DFT results

Compound & Case & Functional & Remark & Shortest adsorbate–surface Se–Hf distance [angstrom] & Largest change in d(Se–H) from the free to the adsorbed molecule [angstrom] \\
\hline
H2Se on fluorinated m-HfO2(-111), surface F density 18.3 × 10¹⁴ cm⁻² & undissociated, 0.76 molecules/nm² & r2SCAN+rVV10 & the surface is metastable, as it has a lower form; a bond of the surface opens & 3.09 & 0.005 \\